| Compound | Symmetry | Method | Energy of the cheapest swap of two unlike atoms [eV] |
|---|---|---|---|
| La2Ir2In | C2/c | r2SCAN meta-GGA | 1.41 |
| Ag2CuAsSe4 | I-4 | r2SCAN meta-GGA | 0.11 |
| Zr3Al3N | Fd-3m | r2SCAN meta-GGA | 3.02 |
| ScCoGe | P-62m | r2SCAN meta-GGA | 1.69 |